monoclinic Nb2Se5 in C2/m by GGA-PBEsol => lowest optical phonon at the zone centre (negative if imaginary) -54.12 cm⁻¹